Computed values

Compound	Symmetry	Functional	Volume, as a learned potential alone relaxes it [Å³ per atom]	Formation energy, as a learned potential alone relaxes it [eV per atom]	Energy above rivals, as a learned potential alone relaxes it [meV per atom]
CaEuBeO<sub>3</sub>	C2/m	the learned potential PET-OMATPES, at its own relaxed structure and not DFT's	13.08	-2.962	130
Cs2Pd3AsSe3	R3m	the learned potential PET-MAD, at its own relaxed structure and not DFT's	31.62	-0.755	56